First-principles data

With HSE06 hybrid DFT, we obtain for CoSi2 (Pnnm) (remark: doubtful: it includes the strain energy of another functional's geometry) an energy relative to the I4/mcm structure of 109.2 meV/atom.